DFT results

Within r2SCAN+rVV10 with HSE06 band edges, RbYS₂(10-14) on top of cubic CdS(110) is found to have a ΔE_v (RbYS₂ relative to CdS) of -0.247 eV and a ΔE_c (RbYS₂ relative to CdS) of 0.864 eV.